DFT results

formula; case; method; remark; thermodynamic charge-state transition energy (+1/0) from the valence band top of SnO [eV]; thermodynamic charge-state transition energy (+1/-1) from the valence band top of SnO [eV]
V_O+H near the a-Al₂O₃/SnO(001) interface; 1.1 Å into the a-Al₂O₃ from interface 1; r2SCAN+rVV10; "one site in one model; one charge is only metastable; a nearby site is lower; a lower state of another sort isn't counted; the same calculation in HSE06 missed its lab check"; 1.02; 0.72